Pb6TeSe2S3 in C2/m | DFT (LDA) (remark: doubtful: it includes the strain energy of another functional's geometry) | mixing energy relative to Pb2TeS and Pb2SeS in the R-3m structure: 7.279 meV/atom
Pb6Te2SeS3 in C2/m | DFT (LDA) (remark: doubtful: it includes the strain energy of another functional's geometry) | mixing energy relative to Pb2TeS and Pb2SeS in the R-3m structure: 7.132 meV/atom